First-principles data

gaseous RuH(PF3)4⁺, singlet, cation of: hydridotetrakis(trifluorophosphine)ruthenium; ωB97X-D3(BJ); maximum P-Ru-P angle: 175 degrees
Cu(100) with adsorbed AlCl3 and no other surface species or termination layer, associative (non-dissociative) adsorption at 0.99 nm⁻²; rev-vdW-DF2 (remark: the same calculation in r2SCAN+rVV10 missed its lab check); Ead referenced to 0.5 Al2Cl6: -0.89 eV
interstitial hydrogen near the interface between SiO2 and Si(110), 7.7 Å into the Si from interface 1, bonded to 2 Si at charge +1, bonded to 1 Si at charge -1, Fermi level at the VBM of Si, against H2 molecules; HSE (remark: one site in one model; not checked against measurements); defect formation energy in charge state +1: 0.87 eV; defect formation energy in charge state 0: 1.84 eV; defect formation energy in charge state -1: 2.45 eV
β-Si3N4(0001) surface with 6.0 NH2/nm² and 6.0 NH/nm², reaction N-SiCl3* + N2H4 → N-SiCl2(NHNH2)* + HCl (co-reactant's ligand exchange; following N-H* + SiCl4 → N-SiCl3* + HCl; the grafted Si is bonded to one NH of the surface), 1.50 nm² simulation cell; transition-state theory on RPBE//r2SCAN+rVV10 (remark: r2SCAN+rVV10 missed its lab check on barriers; the products lie above the transition state); log10 of the gas-surface reaction rate in s⁻¹ per free site at a reactant gas pressure of 1 Torr and 100 °C: -10.4; log10 of the gas-surface reaction rate in s⁻¹ per free site at a reactant gas pressure of 1 Torr and 200 °C: -8.1; log10 of the gas-surface reaction rate in s⁻¹ per free site at a reactant gas pressure of 1 Torr and 300 °C: -6.5; log10 of the gas-surface reaction rate in s⁻¹ per free site at a reactant gas pressure of 1 Torr and 400 °C: -5.4
tetragonal (P42/nmc) ZrO2 with Lu on 6.25% of the cation sites and compensating vacancies on 1.56% of the O sites, stress-free, one quasi-random Zr30Lu2O63 cell; r2SCAN+rVV10; mean qB(Lu): 2.24 e; mean qB(Zr): 2.69 e; mean qB(O): -1.35 e
gaseous S2, name: disulfur; binary-encounter-Bethe (BEB) theory on Hartree-Fock orbitals with an ωB97M-V threshold; total electron ionization (EI) cross-section maximum: 7.07 Å²
ligand redistribution TaBr5(g) + SiH2Cl2(g) → TaBr4Cl(g) + SiH2BrCl(g); PW6B95-D3(BJ)//ωB97X-D3(BJ) (remark: not checked against measurements); enthalpy change of the reaction at 298 K: 3.6 kJ/mol
aqueous [Sb(H3SiO4)(OH)2(H2O)], seesaw, singlet, ligand bound by 1 O, protonated at O ×3; ligand, in any protonation state: silicate; ωB97M-V/SMD//B3LYP-D4 with no outer waters; Wiberg bond order of the Sb–O bond to the ligand: 0.61; WBI of the Sb–O(hydroxide) bond: 0.67; Wiberg index of the antimony–water bond: 0.15
reaction CoCp(CO)2(g) + 2 Al(CH3)2Cl(g) + 3 H2(g) → CoAl(s) + Al(CH3)Cl2(g) + CH3CHCH2(g) + C2H4(g) + 2 CO(g) + 2 CH3(g) + CH4(g); ωB97M-V with measured sublimation enthalpies and rev-vdW-DF2's formation energy of the solid (remark: this method missed its lab check); ΔH(298 K) of reaction: 1.14 eV
SiH2N(CH3)2 adsorbed on the Si-terminated NiSi2(111) surface; r2SCAN+rVV10//rev-vdW-DF2 (remark: the same calculation in rev-vdW-DF2 missed its lab check); ΔE_form (ref. CH4(g), NH3(g), SiH4(g), H2(g)): 0.62 eV
3C-silicon carbide, Zn substituting for C, defect conc. 1E20/cm3, q = +1, 3 unpaired e⁻, excl. free-carrier scattering; r2SCAN + T-matrix and Boltzmann transport (remark: this method missed its lab check on dopants that give free carriers; leaves out scattering by the defect's spin or reorientation); average inverse relaxation time for phonon-defect scattering at 2 THz (mass term only): 0.27 ns⁻¹; average inverse relaxation time for phonon-defect scattering at 3 THz (mass term only): 1.7 ns⁻¹; average inverse relaxation time for phonon-defect scattering at 4 THz (mass term only): 7.8 ns⁻¹; average inverse relaxation time for phonon-defect scattering at 6 THz (mass term only): 120 ns⁻¹; average inverse relaxation time for phonon-defect scattering at 8 THz (mass term only): 120 ns⁻¹; average inverse relaxation time for phonon-defect scattering at 12 THz (mass term only): 54 ns⁻¹
HfO2(-111) (monoclinic, hydroxylated, 2.3 terminal OH nm⁻² + 2.3 bridging OH nm⁻²), Si atom (bonded to O and 3 C) of intact adsorbed SiMe3(OEt), θ = 0.76 nm⁻²; HSE06 ΔSCF on r2SCAN+rVV10 geometries (remark: its lab check passed, but had no case like this); Si 2p3/2 binding energy (referenced to the vacuum level of the adsorbate-free surface, calibrated to one measured line): 106.45 eV